Calculated properties

fluorite-type PtGa2 | the relaxation of a second structure type (r2SCAN) | change in DFT band gap on going to the rutile structure 0.00 eV | volume change on transformation to the rutile structure 18.2 %